Calculated properties

Q: What does r²SCAN give for Hf2PSe2 (space group R-3m) (remark: doubtful: it includes the strain energy of another functional's geometry)?
A: The formation energy is -1.50 eV per atom.

Task: estimate the HISS result for CoFe$_{6}$(0001) surface (space group #166) (17.0 Å film) (remark: doubtful: the cells may be in different spin or electronic states, so their differences needn't come from the stated change).
Answer: density of states within about 0.2 eV of the Fermi level 0.157 states/eV per atom, spin polarisation near the Fermi level -3.20 % and largest spin moment on one atom 3.262 μB

Q: What does GW (G0W0 from r2SCAN) give for Hg2OCl (space group P-1)?
A: The calculated widest gap near the Fermi level is 2.837 eV and the calculated gap between filled and empty levels is 2.837 eV.

Task: estimate the DFT-LDA result for TiIr3 (space group P63/mmc).
Answer: density of states within about 0.2 eV of the Fermi level 0.873 states/eV per atom

Task: estimate the r2SCAN0 result for Pb substituting for Ga (site 2 of 2) in CaGa4O7 (space group C2/c) (1 in 8) (remark: doubtful).
Answer: calculated widest gap near the Fermi level 2.002 eV

Task: estimate the PBEsol+DMFT result for Sn substituting for Al in Rh4Al (space group I4/m) (25% Sn).
Answer: largest lasting moment of a d shell in the paramagnet 0.116 μB and largest instantaneous moment of a d shell 1.274 μB

Task: estimate the HSE result for the (10-10) surface of HfSnS2 (space group R-3m) (10.0 Å film).
Answer: calculated band gap 0.00 eV

Task: estimate the GGA-PBEsol result for the Bi$_{\mathrm{i}}^{×}$ defect in Bi$_{6}$O$_{12}$Ta (space group #148) (38-atom cell).
Answer: density of states within about 0.4 eV of the Fermi level 0.111 states/eV per atom

Task: estimate the DFT-LDA result for Ir$_{2}$Pt(001) surface (space group #63) (9.6 Å film).
Answer: work function 5.96 eV

Task: estimate the HISS result for the As$_{\mathrm{P}}$ defect in In$_{5}$NP$_{4}$ (space group #82) (1 in 16).
Answer: calculated widest gap near the Fermi level 1.270 eV and calculated gap between filled and empty levels 1.270 eV

Task: estimate the HSE06+D3(BJ) result for a freestanding sheet of gallium(II) sulfide (space group #12) (2 layers).
Answer: mean electron effective mass 0.30 electron masses

Q: What does r2SCAN+SOC give for Au2Cu3Al2 (space group C2/m)?
A: The density of states within about 0.2 eV of the Fermi level is 0.256 states/eV per atom.

Q: What does HISS give for ordered Ga$_{0.6}$Al$_{0.4}$P$_{0.8}$Sb$_{0.2}$(010) surface (space group #44) (7.9 Å film)?
A: The ionization potential is 5.38 eV.

Task: estimate the r2SCAN+SOC result for the Fe$_{\mathrm{Cu}}$ defect (next to 2 Cu) in Cu$_{3}$La$_{3}$Ni (space group #2) (1 in 12).
Answer: density of states within about 0.4 eV of the Fermi level 0.728 states/eV per atom

Task: estimate the HSE result for the Mo$_{\mathrm{Pt}}$ defect in Ag$_{3}$Pt (space group #221) (25% Mo).
Answer: density of states within about 0.4 eV of the Fermi level 0.268 states/eV per atom, spin polarisation near the Fermi level -12.24 %, net spin moment of the cell 4.465 μB and largest spin moment on one atom 3.506 μB

Task: estimate the HSE result for the Ag$_{\mathrm{Sc}}^{×}$ defect in Ag$_{4}$Ge$_{2}$Sc$_{3}$ (space group #157) (27-atom cell).
Answer: density of states within about 0.4 eV of the Fermi level 0.370 states/eV per atom

Q: What does HSE give for the Fe$_{\mathrm{Rh}}$ defect in HfMoRhZr (space group #216) (1 in 8)?
A: The substitution energy is 2.14 eV.

Q: What does HSE give for MgPb$_{3}$S$_{2}$Se$_{2}$(11$\bar{2}$0) surface (space group #160) (4.1 Å film)?
A: The electron affinity is 2.64 eV.

Task: estimate the r²SCAN result for the N$_{\mathrm{C}}$ defect in CSc$_{4}$Sn$_{2}$ (space group #139) (1 in 5).
Answer: substitution energy -1.97 eV

Task: estimate the MS-B86bl result for a neutral Ga interstitial in Ga6NAs4Sb (space group Cm) (36-atom cell, from the pure elements) (remark: doubtful: it includes the strain energy of another functional's geometry).
Answer: formation energy 0.78 eV

Q: What does HSE give for the N$_{\mathrm{C}}$ defect (next to 2 Tc and 4 U) in C$_{2}$TcU (space group #62) (6.25% N)?
A: The density of states within about 0.4 eV of the Fermi level is 0.662 states/eV per atom.

Q: What does r2SCANh give for the Ag$_{\mathrm{Mg}}$ defect in CdMgO$_{3}$Zn (space group #12) (1 in 6) (remark: doubtful)?
A: The calculated widest gap near the Fermi level is 1.124 eV.

Task: estimate the HSE result for Ag$_{5}$Cu$_{3}$ (space group #107).
Answer: calculated band gap 0.00 eV

Q: What does WC give for Bi$_{2}$O$_{8}$SiSr (space group #147)?
A: The calculated band gap is 0.16 eV.

Task: estimate the GGA-PBEsol result for the V$_{\mathrm{Si}}^{×}$ defect in Hg$_{2}$SiTe$_{4}$ (space group #121) (35-atom cell).
Answer: calculated gap between filled and empty levels 0.000 eV

Task: estimate the GGA-PBEsol result for Cd$_{2}$HgSSeTe (space group #5) (remark: doubtful: it relaxed to a cell whose proportions differ from the given one's by over 8%).
Answer: energy of mixing from Cd3SSeTe and Hg3SSeTe in the Imm2 structure -5.968 meV/atom

Task: estimate the HSE result for LaRhSn$_{2}$(100) surface (space group #63) (11.3 Å film) (remark: doubtful: it includes the strain energy of another functional's geometry).
Answer: surface energy 1.16 J/m²

Q: What does DFT-LDA give for the (11-20) surface of Ba2PdSe (space group R-3m) (9.1 Å film)?
A: The calculated band gap is 0.72 eV.

Q: What does HISS give for the Cu$_{\mathrm{Pd}}$ defect (site 2 of 4) in Pd$_{5}$Sr$_{4}$Zn$_{3}$ (space group #187) (1 in 15)?
A: The density of states within about 0.4 eV of the Fermi level is 0.337 states/eV per atom.

Q: What does PBEsol+DMFT give for the La$_{\mathrm{Ba}}$ defect in Ba$_{2}$O$_{9}$Ti$_{5}$ (space group #123) (1 in 4)?
A: The largest lasting moment of a d shell in the paramagnet is 0.202 μB and the largest instantaneous moment of a d shell is 1.444 μB.

Q: What does r2SCAN+SOC give for the Ti$_{\mathrm{Nb}}$ defect in C$_{3}$Mo$_{2}$Nb$_{2}$ (space group #12) (1 in 8) (remark: doubtful: it includes the strain energy of another functional's geometry)?
A: The substitution energy is -0.93 eV.

Q: What does PET-OMat-S (machine-learned potential) give for AsTe$_{3}$Y$_{4}$(100) surface (space group #139) (6.0 Å film)?
A: The surface energy is 0.31 J/m².